Ba2EuI4Br2 in P-1
functional: PBE
enthalpy of formation: -1.88 eV/atom

RuVF$_8$ in No. 13
functional: r²SCAN+U
enthalpy of formation: -2.43 eV/atom

La2SnBr2 in R-3m
functional: r²SCAN+rVV10
enthalpy of formation: -1.65 eV/atom

chromium(VI) oxide in No. 146
functional: r²SCAN+rVV10
enthalpy of formation: -1.52 eV/atom
experiment: CrO3 (Ama2): formation enthalpy = -140.9 kcal/mol, or -1.528 eV/atom (298 K)